Simulation summary

GGA-PBEsol predicts that a SrTiO<sub>3</sub>-based perovskite alloy with 2 Na on the Sr sublattice and 2 Nb on the Ti sublattice per 8 formula units (single quasi-random supercell, zero stress) (remark: not checked against measurements) has an energy measured from the phase-separated perovskites 0.75 SrTiO<sub>3</sub> + 0.25 NaNbO<sub>3</sub> of 38.2 meV per formula unit.